Simulation summary

compound  symmetry  case  theory  remark  result
MgSc5Se6  C2/m  -  HSE  -  calculated E_gap 0.00 eV
Y2SbTe  P4/mmm  (110) surface, 15.3 Å film  DFT-LDA  doubtful: it includes the strain energy of another functional's geometry  E_surf 0.69 J/m2